First-principles data

r²SCAN predicts that AlGaCuRbS4 [No. 15] has a formation energy of -1.11 eV/atom.

r²SCAN gives WAlCN [P63mc] a net magnetic moment of 0.00 μB/atom.

revTPSS gives InPb15Te16 [No. 229] a density of 8.01 g/cm³ and a states at Fermi level of 0.18 per eV per atom.

r²SCAN predicts that the AgKF2(11-22) surface [No. 194] has a surface energy of 0.29 J/m2.

r²SCAN predicts that the (100) surface of Sc5Zr2Ta3Os10 [I4/mmm] has a work function of 4.41 eV.

G0W0 with spin-orbit coupling predicts that ordered Mg0.75Cd0.25Sc2Se4 [No. 115] has a theoretical band gap of 2.32 eV.

r²SCAN gives the Co3Ta2Si(10-10) surface [No. 194] a work function of 4.96 eV.

r2SCAN+rVV10 gives the (301) surface of ZnBe4Se5 [P21] a surface energy of 0.61 J/m2.

r2SCAN+rVV10 predicts that Tl3SbTe3 [P213] has a density of 7.67 g/cm³, an energy above competing phases of 17 meV/atom and a cohesive energy of 2.76 eV/atom.

r²SCAN gives CsPr5Ru9Ir3Si10Sb2 [Pmm2] an energy above competing phases of 38 meV/atom and a states at Fermi level of 0.45 per eV per atom.

r²SCAN gives the ordered Ti3Ge0.5Si0.5(111) surface [No. 81] a surface energy of 2.08 J/m2.

r²SCAN gives ScGe [Cmcm] (face: (0 1 0)) a mean surface energy of the equilibrium shape of 1.09 J/m², a share of the equilibrium shape on its main form of face of 70 %, a flatness of the equilibrium shape of 1.07, an elongation of the equilibrium shape of 1.03, a sphericity of the equilibrium shape of 0.87 and a formation energy of a 5 nm particle of -0.717 eV per atom.